Calculated properties

| crystal | space group | case | functional | remark | result |
|---|---|---|---|---|---|
| FePt2Rh | I-4m2 | - | HSE06 | - | calculated band gap Eg 0.00 eV |
| MoNbTi2S8 | Pmm2 | -1% uniaxial deformation along [100] | r2SCAN+rVV10 | - | N(E) within ~0.4 eV of EF 0.371 states/eV per atom; E_strain 1.148 meV/atom; uniaxial stress (+ tensile, − compressive) -1.740 GPa |
| PdV5 | C2/m | (001) in-plane biaxial strain of -1.5% | PBEsol | - | N(E) within ~0.2 eV of EF 0.879 states/eV per atom; E_strain 6.025 meV/atom; average in-plane stress (tensile positive) -4.944 GPa |
| γ-AlTi | P4/mmm | - | PBEsol | - | softest optical mode frequency at q = 0 (negative if unstable) 271.6 cm^-1 |
| CrCaO2 | P4/mmm | - | PBEsol+DMFT | not the ground state | calculated band gap Eg 1.48 eV |
| MnIr5Nb2 | Amm2 | - | PET-OMat-S (machine-learned potential) | without LO-TO splitting | maximum zone-center phonon frequency (no LO-TO splitting) 242 cm^-1 |
| ordered SnS1.5Se0.5 | Fmm2 | at a pressure of 12 GPa | HSE06+D3(BJ) | - | calculated band gap Eg 0.00 eV |
| HgPt2Ca2 | Immm | - | r2SCAN+SOC | - | ΔEf -0.87 eV/atom |
| In2Cu2Au7 | C2/m | - | PBEsol | - | average volume per atom 18.1 Å3/atom |
| NpSi2 | C2/c | (010) in-plane biaxial strain of +3% | PBEsol | - | N(E) within ~0.4 eV of EF 1.899 states/eV per atom; highest spin magnetic moment among all atomic sites 3.380 Bohr magnetons; E_strain 27.22 meV/atom; average in-plane stress (tensile positive) 7.716 GPa |
| Al4CuPt3 | Pmmm | - | PBEsol | - | average volume per atom 14.0 Å3/atom |
| CuScOTe | R-3m | - | PBEsol | - | average volume per atom 16.5 Å3/atom |